Computed values

At the detailed balance with unit sticking on r2SCAN+rVV10//rev-vdW-DF2 level, CH3CH(CH3)NH2 adsorbed on Al/Cu-terminated η2-CuAl(001) (axes b < c < a) (remark: the same calculation in rev-vdW-DF2 missed its lab check on binding energies) shows a log10 of the desorption rate constant in s⁻¹ (200 °C) of 1.4, a log10 of the desorption rate constant in s⁻¹ (300 °C) of 4.1 and a log10 of the desorption rate constant in s⁻¹ (400 °C) of 5.9. According to detailed balance with unit sticking on rev-vdW-DF2, cyclo[CH(CH2CH3)CH2CH2CH2CH2]* on Al-terminated NiAl(100) (remark: this method missed its lab check on binding energies) has a log10 of the desorption rate constant in s⁻¹ (200 °C) of 10.9, a log10 of the desorption rate constant in s⁻¹ (300 °C) of 11.8 and a log10 of the desorption rate constant in s⁻¹ (400 °C) of 12.4.